Simulation summary

| Crystal | Symmetry | Theory | Remark | net magnetic moment μ [μB per atom] |
|---|---|---|---|---|
| LiNiO<sub>2</sub> (lithium nickelate) | P2<sub>1</sub>/c | r2SCAN+U | - | 0.00 |
| chromium aluminum silicide (CrAlSi) | P4/mmm | r2SCAN meta-GGA | - | 0.00 |
| Al<sub>2</sub>TeO<sub>6</sub> | R3 | r2SCAN meta-GGA | - | 0.00 |
| TiOI | Pmmn | r2SCAN+rVV10 | the magnetic order is undecided | 0.33 |